Simulation summary

* one C atom on free-standing graphene with a single C vacancy whose 3 rim atoms are replaced by N, at the landing position: RPBE-D3(0) on r2SCAN+rVV10 geometries net spin moment 0.85 μB
* hydroxylated m-HfO₂(1̄11) with 2.3 terminal and 2.3 bridging OH groups per nm², band of the Si-O stretch of O bonded to Hf and Si (one mode per cell) at the reacting site after the step O-H* + SiMe3Cl → O-SiMe3* + HCl, A_cell = 1.3 nm²: rev-vdW-DF2 (remark: such values missed their lab check in r2SCAN+rVV10; the product may have lower forms) harmonic wavenumber 919 cm-1
* NO adsorbed on fluorinated β-Ga2O3(010), with 2.9 terminal F and 8.7 bridging F per nm², coverage 0.73 per nm², intact: RPBE-D3//r2SCAN+rVV10 (remark: not checked against measurements; the surface is metastable, as it has a lower form) adsorption energy (negative if bound) -0.50 eV
* monoclinic ZrO2 [P21/c], Nb on Zr's site next to a vacancy of Zr, charge -3, atom: O with 2 Zr at 1.93 to 2.02 Å, 2.1 Å from the defect: r2SCAN Bader charge of O (ground state) -1.19 e, change in the Bader charge of O (from the perfect crystal) 0.11 e
* β-Si3N4 [P63/m], Re on Si's site, charge +1, spin 1, about Cs symmetry, nucleus: Re with 4 N at 1.85 to 1.94 Å, part of the defect and with the most spin: DD-PBE0 on HSE06 geometries net spin on the atom (in its Voronoi cell) 1.345 electrons
* [Ge(C₃H₄O₃)(OH)₄]²⁻ anion in water, octahedral, singlet, ligand bound by 1 alcohol O and 1 carboxyl O; ligand, in any protonation state: L-lactate: B3LYP-D4/C-PCM with 12 explicit outer waters mean bond length from Ge to the ligand's alcohol O 1.898 Å, mean bond length from Ge to the ligand's carboxyl O 2.027 Å, mean bond length from Ge to hydroxide 1.892 Å, number of hydrogen bonds donated to the outer waters 1, number of hydrogen bonds accepted from the outer waters 9
* a-Al₂O₃-coated a-InGaZnO₄, O vacancy with added N (charge -1; 1.8 Å into the amorphous Al2O3 from the interface; nearest its centre are N at 0.0 Å, Al at 1.8 Å and Al at 1.8 Å) in a stack: PBEsol on HSE06 geometries (remark: atoms' shifts narrowly missed their lab check; one small model of the interface) initial-state O 1s binding-energy shift caused by the defect (mean over 2 atoms 2.9 Å from the defect's centre, the higher in value of 2 sorts there) -0.39 eV, initial-state O 1s binding-energy shift caused by the defect (one atom 3.0 Å from the defect's centre, the lower in value of 2 sorts there) -0.57 eV, initial-state O 1s binding-energy shift caused by the defect (one atom 3.0 Å from the defect's centre, the higher in value of 2 sorts there) -0.35 eV, initial-state O 1s binding-energy shift caused by the defect (one atom 3.1 Å from the defect's centre, the 3rd highest in value of 3 sorts there) -0.44 eV, initial-state O 1s binding-energy shift caused by the defect (one atom 3.1 Å from the defect's centre, the 2nd highest in value of 3 sorts there) -0.38 eV, initial-state O 1s binding-energy shift caused by the defect (one atom 3.1 Å from the defect's centre, the highest in value of 3 sorts there) -0.28 eV
* a single Cl adatom on bare α-quartz SiO2(0001), closed by siloxane bridges: r2SCAN+rVV10 (remark: this method missed its lab check on barriers; the search for paths was incomplete) hopping diffusion barrier in the easiest direction 0.068 eV, hopping diffusion barrier in the second easiest direction 0.076 eV